DFT results

formula  symmetry  functional  average net Bader charge per Ta atom [e]  average net Bader charge per Al atom [e]  average net Bader charge per B atom [e]
orthorhombic TaAlB  Cmcm  r2SCAN  0.68  0.54  -1.22